First-principles data

DFT (r2SCAN) gives In$_3$PtBa [I4mm] a density of states within about 0.2 eV of the Fermi level of 0.470 states/eV per atom.
DFT (PBEsol) predicts that Nb$_2$SrBaO$_6$ [Fm$\bar{3}$m] (at p = 7.5 GPa) has a density of states within about 0.2 eV of the Fermi level of 0.225 states/eV per atom.